Simulation summary

| Compound | Symmetry | Functional | Result |
|---|---|---|---|
| ordered PdGe$_{0.5}$Si$_{0.5}$ | Pmn2$_{1}$ | r²SCAN | electrons per atom (filled shells, Pd 4d) 9.2; band centre from the Fermi level (filled shells, Pd 4d) -4.33 eV; electrons per atom (filled shells, Ge 4s) 1.5; band centre from the Fermi level (filled shells, Ge 4s) -9.01 eV; electrons per atom (filled shells, Ge 4p) 2.7; band centre from the Fermi level (filled shells, Ge 4p) -4.07 eV |
| PbHg$_{4}$F$_{10}$ | I4/m | r²SCAN | electrons per atom (filled shells, F 2p) 5.7; band centre from the valence band top (filled shells, F 2p) -2.95 eV |